Simulation summary

hydroxylated bixbyite In2O3(111) surface with 3.4 bridging OH groups per nm², surface In atom (bonded to 5 O, and to O of the adsorbate; 1.7 Å below the adsorbate-free surface's top heavy atom; one of 2 alike) beside the adsorbed product of the step O-H* + MoO2Cl2 → O-MoO2Cl* + HCl, areal coverage of 0.56 per square nanometer; HSE06 ΔSCF on r2SCAN+rVV10 geometries (remark: its lab check passed, but had no case like this; the product may have lower forms); core-level In 3d5/2 binding-energy shift (relative to the substrate's own line) 0.33 eV
anatase TiO2 with 1 Al for Ti and 1 interstitial H in 16 formula units, lowest arrangement found, stress-free, space group P1, the ideal anatase cell's axes a ≤ b; LDA (remark: not checked against measurements; includes local shifts around the defects); mean polar displacement of Ti along a 0.009 Å; mean polar displacement of Ti along b 0.008 Å; mean polar displacement of Ti along c 0.016 Å; ionic polarization from formal charges 2.4 μC/cm²
gas-phase dissociation Ta(NtBu)(OH)⁻ → Ta(OH) + NtBu⁻; ωB97M-V//ωB97X-D3(BJ) (remark: not checked against measurements); dissociation energy at 0 K 6.64 eV
amorphous InGaO_x (In/Ga = 2/1), O atom (neighbours Ga at 1.97 Å (which has 5 O), In at 2.09 Å (6 O), In at 2.10 Å (5 O); 3.15 Å from the defect) at an O vacancy (charge +1; the missing O was bonded to 3 In; nearest metals In at 1.9 Å, In at 2.1 Å, In at 2.3 Å, In at 3.4 Å and In at 3.4 Å); r2SCAN (remark: a learned potential made the glass; this form is never the stable one in HSE06); net s spin on the atom (in its PAW sphere) 0.006 electrons; net p spin on the atom (in its PAW sphere) 0.067 electrons